Simulation summary

When Cl1 Cs2 I3 Mg1 [Immm, #71] is calculated with BEEF-vdW, the formation enthalpy is -1.70 eV/atom.
Measurements on Ar (fcc, Fm-3m) at ambient pressure find a band gap of 14.2 eV. When fcc Ar [Fm-3m] (at 2 GPa) is calculated with HSE06+D3, the theoretical E_g^dir is 10.61 eV and the hole effective mass (harmonic mean over directions) is 1.950 m_e.
We ran SCAN on MoRu3 [Pmm2] and found that its theoretical energy band gap is 0.00 eV.
We ran TASK on Cr1 Mn1 V4 [P4/mmm, #123] (+2.4% biaxial strain in the (100) plane, other dimensions held) and found that its near-Fermi-level density of states (DOS, window half-width ≈ 0.2 eV) is 0.821 states/eV per atom.
We ran HSE on RbVN2 [Fd-3m] and found that its theoretical E_g^dir is 1.324 eV.
We ran HSE on Ga4Al3N7 [R3m] and found that its effective mass of electrons is 0.35 m_e.
When Ca1 O3 Sb1 [R-3, #148] is calculated with HSE, the theoretical E_g^dir is 3.087 eV and the optical transition energy (median) is 7.485 eV.
When Al2 N1 P1 [R3m, #160] (+1.6% biaxial strain in the (10-10) plane, other dimensions held) is calculated with r2SCAN+D3(BJ), the strain energy E_s is 7.335 meV atom⁻¹ and the mean biaxial stress (tension positive) is 4.924 GPa.